orthorhombic BaCaCdSb$_2$ (space group Cmc2$_1$, orthorhombic); r2SCAN+rVV10; net magnetic moment μ: 0.00 μB per atom
hexagonal Rb$_3$AgCl$_2$ (space group P-62m, hexagonal); DFT (PBE); crystallographic density D$_x$: 2.94 g/cc; ΔE vs. competing phases: 67 meV per atom; E$_{coh}$: 2.54 eV atom⁻¹
Mg2SnVO6 (space group P1); r2SCAN+U; calculated E$_g$ (direct): 1.45 eV
cubic Rb$_2$InCrF$_6$ (space group Fm-3m, cubic); r2SCAN+U; ΔE$_f$: -2.83 eV atom⁻¹